First-principles data

Within r2SCAN+U, a neutral v_Mn center in dipotassium hexafluoromanganate [Fm-3m] (Mn-rich) is found to have a defect formation enthalpy ΔH_f of 14.87 eV.
Within r2SCAN+U, a neutral Va_V center in V4SrK2O12 [P4/nbm] (V-rich) is found to have a defect formation enthalpy ΔH_f of 10.39 eV.